Computed values

Q: What does r²SCAN+rVV10 with HSE06 band edges give for Fm-3m NaF(100) on P42/nmc HgI2(001), fit 2?
A: The valence band offset (NaF relative to HgI2) is -2.43 eV and the conduction band offset (NaF relative to HgI2) is 4.64 eV.

Q: What does r²SCAN+rVV10 give for P-4m2 InGaP2(001) [zincblende (100)] on F-43m GaAs(100), fit 2?
A: The ideal work of separation (W_sep) is 2.38 J m⁻², the shortest nearest-neighbor distance across the interface is 2.37 Å and the interface dipole is -0.378 eV.

Task: estimate the DFT (r2SCAN) result for CsK2LuNb2O8 in P-3, no. 147.
Answer: shear elastic modulus 30 GPa and E 75 GPa

Q: What does r²SCAN+rVV10 with HSE06 band edges give for the hexagonal GaS (0001)/hexagonal MoTe2 (0001) interface?
A: The valence band offset (GaS relative to MoTe2) is -0.976 eV and the conduction band offset (GaS relative to MoTe2) is 0.0927 eV.

Task: estimate the r²SCAN+rVV10 result for cubic ScAl3 (111)/cubic BaF2 (111) (remark: this method failed a lab check: work of separation).
Answer: ideal work of separation (W_sep) 0.535 J m⁻²

Q: What does r²SCAN+rVV10 give for I41/amd TiO2(112) on F-43m AlP(100)?
A: The shortest nearest-neighbor distance across the interface is 1.80 Å.

Q: What does r²SCAN+rVV10 give for cubic CsF (110)/hexagonal Ba4Ta2O9 (10-10)?
A: The ideal work of separation (W_sep) is 0.755 J m⁻², the shortest nearest-neighbor distance across the interface is 2.65 Å and the interface dipole is -0.709 eV.

Q: What does r²SCAN+rVV10 with HSE06 band edges give for a film of α-Ti3AlC2 (0001) on cubic Li3Sb (111) (remark: this method failed a lab check: a barrier's change between two metals on one substrate)?
A: The Schottky barrier height for electrons is -0.0791 eV and the Schottky barrier height for holes is 1.11 eV.